First-principles data

Within PBEsol+DMFT, Cd_Cu in Rb₂Cu₂TiS₄ (space group P4₂/mcm) (1 out of 8) is found to have a largest paramagnetic-state d-shell local moment at long times of 0.553 μB and a largest instantaneous d-shell moment m_inst of 1.517 μB.